{"compound": "CaBe2N2", "space_group": "#140", "method": "hybrid DFT (HSE06)", "E_form [eV atom⁻¹]": -1.2}
{"compound": "ordered W0.75Mo0.25", "space_group": "#225", "system": "Ta at the W position (next to 8 W), 1-in-24 replacement", "method": "DFT (r2SCAN)", "cell parameter a [Å]": 6.337, "average bond length at the dopant site (8 nearest neighbors) [Å]": 2.763, "ΔV/V (per-atom volumes) [%]": 0.341}
{"compound": "ordered Hf0.5Zr0.5TaTe4", "space_group": "#164", "system": "I at the Te position (site 1 of 4), 1-in-24 replacement", "method": "r²SCAN+D3(BJ)-ATM", "density of electronic states g(E) within roughly 0.4 eV on either side of the Fermi level [states/eV per atom]": 0.449}
{"compound": "MgIn2AlSn2", "space_group": "#72", "method": "DFT (r2SCAN)", "ρ_calc [g/cc]": 5.717, "average nearest-neighbor distance [Å]": 2.930, "cell parameter a [Å]": 6.550, "cell length b [Å]": 14.11, "length of lattice vector c [Å]": 6.518, "average distance between Al and its 12 nearest neighbours [Å]": 3.131}
{"compound": "ordered Hf0.5Zr0.5S1.5Se0.5", "space_group": "#12", "system": "2D sheet, 3 monolayers", "method": "r²SCAN+D3(BJ)", "average nearest-neighbor distance [Å]": 2.566, "thickness between the outermost atoms [Å]": 15.01, "average spacing between adjacent layers [Å]": 5.981}
{"compound": "Ta2TiSiC4", "space_group": "#156", "system": "Sc at the Ta position (site 1 of 2), 1-in-8 replacement", "method": "DFT (PBEsol)", "energy of substitution [eV]": -0.7}
{"compound": "Ti11PbAl4O2", "space_group": "Pm", "system": "close pair", "method": "DFT (r2SCAN)", "pair interaction energy E_int (negative values indicate attraction) [eV]": -0.131}
{"compound": "MgScZr", "space_group": "P4/nmm", "system": "neutral Sc-on-Zr antisite, 24-atom cell", "method": "OFR2", "density of electronic states g(E) within roughly 0.4 eV on either side of the Fermi level [states/eV per atom]": 0.983}
{"compound": "Sc3C", "space_group": "Immm", "method": "hybrid DFT (HSE06)", "density of electronic states g(E) within roughly 0.4 eV on either side of the Fermi level [states/eV per atom]": 0.790, "Hill shear modulus [GPa]": 50.20, "E_VRH [GPa]": 122.6, "Poisson's ratio (Hill)": 0.221, "longitudinal acoustic velocity (polycrystalline average) [km/s]": 6.709, "polycrystalline transverse sound velocity [km/s]": 4.014}
{"compound": "Zr2VSi2", "space_group": "#127", "system": "neutral missing Zr atom, 30-atom cell, μ_i = μ_i(pure element)", "method": "DFT (r2SCAN)", "ΔE_f [eV]": 4.6}
{"compound": "TiIrSi", "space_group": "#62", "system": "Co at the Ti position, 1-in-8 replacement", "method": "HSEsol", "degree of spin polarisation around E_F [%]": 6.82, "net spin magnetization integrated over the cell [μB]": 1.321, "largest local magnetic moment (spin contribution) [μB]": 1.961}
{"compound": "Mo3Co2PtAl2", "space_group": "#6", "system": "neutral Mo-on-Pt antisite defect, 32 atoms/cell", "method": "DFT (PBEsol)", "mean outward displacement of first-shell atoms from the defect site [Å]": 0.000, "maximum change in position of a host atom [Å]": 0.121}